Crystal; Space group; System; Functional; Average electron effective mass [m0]
ordered In0.5Ga0.25Al0.25P; R3m; +1.6% (0001) biaxial strain, out-of-plane dimension fixed; r²SCAN; 0.13